Calculated properties

[ωB97X-D3(BJ)] gaseous SiHCl2OCH2CH3: dipole moment = 1.67 D